First-principles data

Within transition-state theory on optB88-vdW//r2SCAN+rVV10 (no better than guessing on published processes), the initial uptake of BCl3 with no inhibitor on bare buckled-dimer Si(100)-p(2×2) vs a-SiO₂ (4.1 OH/nm²) (P_prec = 10 Pa) (remark: r2SCAN+rVV10 missed its lab check on sticking probabilities; first steps on ideal surfaces, not a film's selectivity; one patch of a glass that a learned potential made; the slab has a lower form; this approach missed its lab check on selectivity; uptake on bare Si may be too high) is found to have a log10 of the uptake rate on bare Si over that on SiO2 (400 °C) of 0.6.